First-principles data

- Si(110), with one F on each top Si atom, etch step (*Si)(*SiF)2SiF + F2(g) → (*Si)(*SiF)SiF2 + *SiF2 (F2 breaking the Si-Si chain bond), 1.25 nm² cell: r2SCAN+rVV10 (remark: the molecule's second half may instead land elsewhere or escape) new silicon–fluorine bond length in the product, shorter of two 1.60 Å, newly formed Si-F bond distance in the relaxed product, longer of two 1.60 Å